Simulation summary

Ga2TeSe2 [I41md] by r2SCAN+rVV10 -> formation energy -0.59 eV per atom
CdNa2Ge2S6 [Cc] by r2SCAN+rVV10 -> formation energy -0.81 eV per atom
La2ON [R-3m], wavelength: 633, thickness: 10 by PBEsol -> ΔR between polarizations at 633 nm 7 points, volume-normalized absorption cross-section of a small spherical particle in water, averaged over λ = 400–700 nm 10.0 μm² per μm³, volume-normalized absorption cross-section of a small spherical particle in water, averaged over λ = 700–1350 nm 40.1 μm² per μm³, average interband ε2 from 800 to 2500 nm 0.5
Ti3C2N [Immm] by r2SCAN -> 300 K resistivity of 8-nm-wide square nanowires from r2SCAN, corrected for spin-orbit interaction where applicable 18.8 μΩ·cm, electron Drude lifetime τD at room temperature from r2SCAN, with spin–orbit correction if any 12.7 fs, phonon-limited resistivity at 77 K from the Ziman formula (r2SCAN, including any spin-orbit correction) 0.57 μΩ·cm, plasma frequency ωp (r²SCAN, with any spin-orbit correction) 5.40 eV, temperature coefficient of the phonon-limited resistivity at room temperature (r2SCAN, with any spin-orbit correction) 0.518 % per K, maximum-to-minimum directional resistivity ratio from r2SCAN with any spin-orbit coupling correction 1.17
MoO5P [P4/n] by HSE06, on the structure from r2SCAN+U+rVV10, of the electrons alone, at long wavelengths -> birefringence Δn 0.062, refractive index 1.958
ZnNiU [P-62m] by r2SCAN, from the optical spectrum -> free-carrier plasma energy 1.82 eV
cubic SrGeO3 by r2SCAN, averaged at 300 K, over all directions -> mean hole effective mass mh* 1.72 m₀
Sr8Bi5Cl [I-4] by HSE06 -> theoretical band gap Eg 0.90 eV